First-principles data

[r²SCAN] intermetallic LaAuCuGa in #160, keeping the LaNiCuGa lattice: DOS within ~0.2 eV of E_F = 0.645 states/eV per atom, average band velocity magnitude at E_F = 4.236 10⁵ m/s, isotropically averaged Drude plasma energy = 4.752 eV, intraband plasma energy for polarisation parallel to the basal plane = 5.449 eV, bare c-axis plasma frequency ω_p,c = 2.892 eV, direction-averaged ρλ = 12.33 10⁻¹⁶ Ω m²
[r²SCAN] YPd5Sb in P4/mmm: DOS within ~0.2 eV of E_F = 0.245 states/eV per atom
[optB88-vdW] intermetallic Nb₅Al in #65: DOS within ~0.2 eV of E_F = 0.910 states/eV per atom
[LDA] TiPt₂Se₃Te₃ in #156: DOS within ~0.2 eV of E_F = 0.348 states/eV per atom
[WC] intermetallic AuCuAl in #40: DOS within ~0.2 eV of E_F = 0.268 states/eV per atom
[GGA-PBEsol] In₃NAs₂ in #156, -3% [0001] uniaxial strain: DOS within ~0.2 eV of E_F = 0.117 states/eV per atom, E(ε) − E(0) = 7.080 meV/atom, applied uniaxial stress (σ > 0 for tension) = -3.085 GPa
[GGA-PBEsol] tetragonal TiIr: DOS within ~0.2 eV of E_F = 0.971 states/eV per atom, average band velocity magnitude at E_F = 4.332 10⁵ m/s, G_H = 90.22 GPa, Young's modulus (Voigt–Reuss–Hill average) = 241.6 GPa, single-crystal elastic constant C11 = 411.7 GPa, single-crystal elastic constant C12 = 153.8 GPa
[r²SCAN] intermetallic Cu₂Ag in #63: DOS within ~0.2 eV of E_F = 0.306 states/eV per atom, isotropically averaged Drude plasma energy = 8.444 eV, direction-averaged ρλ = 7.825 10⁻¹⁶ Ω m²
[r²SCAN] yttrium molybdenum carbide (YMoC₂) in #194: DOS within ~0.2 eV of E_F = 0.414 states/eV per atom
[v2-sregTM] Hg2SSe in I41/amd, at 2 GPa: DOS within ~0.2 eV of E_F = 0.452 states/eV per atom
[HSE] Ga₅N₄As in #44: DOS within ~0.2 eV of E_F = 0.030 states/eV per atom
[WC] intermetallic MgPtCuTl in #216: DOS within ~0.2 eV of E_F = 0.312 states/eV per atom, average band velocity magnitude at E_F = 10.68 10⁵ m/s
[r2SCAN+SOC] Pd4Au3Al in I4/mmm: DOS within ~0.2 eV of E_F = 0.199 states/eV per atom
[GGA-PBEsol] InAl₂P₂Sb in #156, biaxial ε_∥ = +3.6%, (0001) plane: DOS within ~0.2 eV of E_F = 0.073 states/eV per atom, E(ε) − E(0) = 21.10 meV/atom, mean in-plane stress (negative in compression) = 3.823 GPa
[r²SCAN] intermetallic Mg₂Al in #194: DOS within ~0.2 eV of E_F = 0.399 states/eV per atom, isotropically averaged Drude plasma energy = 8.315 eV, intraband plasma energy for polarisation parallel to the basal plane = 8.134 eV, bare c-axis plasma frequency ω_p,c = 8.665 eV, direction-averaged ρλ = 8.844 10⁻¹⁶ Ω m², ρ_0λ within the basal plane = 9.290 10⁻¹⁶ Ω m²
[HSE] intermetallic Sr₂Al₃ in #43: DOS within ~0.2 eV of E_F = 0.478 states/eV per atom
[GGA-PBEsol] Ti in Pm-3n: DOS within ~0.2 eV of E_F = 2.416 states/eV per atom, near-E_F spin polarization = -13.58 %, maximum local spin moment = 0.289 μ_B
[r2SCAN+SOC] intermetallic Ta₄Au in #69: DOS within ~0.2 eV of E_F = 0.911 states/eV per atom
[GGA-PBEsol] Pb₂SnGeP₄ in #82, keeping the Cd₂SnGeP₄ lattice: DOS within ~0.2 eV of E_F = 0.401 states/eV per atom
[HSE] VTa2NbC4 in Cmmm: DOS within ~0.2 eV of E_F = 0.314 states/eV per atom
[r²SCAN] nickel tin arsenide (Ni₆SnAs) in #123: DOS within ~0.2 eV of E_F = 0.608 states/eV per atom
[HSE03] intermetallic BaMg in #221: DOS within ~0.2 eV of E_F = 0.738 states/eV per atom, average band velocity magnitude at E_F = 5.761 10⁵ m/s
[r2SCAN+rVV10] intermetallic Pd₇Ir in #225: DOS within ~0.2 eV of E_F = 1.584 states/eV per atom
[optB88-vdW] intermetallic HfVW₂ in #65, keeping the NbVW₂ lattice: DOS within ~0.2 eV of E_F = 0.995 states/eV per atom, average band velocity magnitude at E_F = 4.068 10⁵ m/s